Calculated properties

Q: What does r²SCAN give for Y3ZrZn2 (P4/mmm)?
A: The E_f is -0.20 eV per atom.

Task: estimate the r²SCAN result for NaTl2BiF6 (#14).
Answer: E_f -2.38 eV per atom

Task: estimate the r²SCAN result for Nb6WFe (I4/mmm).
Answer: E_f 0.03 eV per atom

Task: estimate the r²SCAN+rVV10 result for Tl5LaSe4 (#12).
Answer: E_f -0.90 eV per atom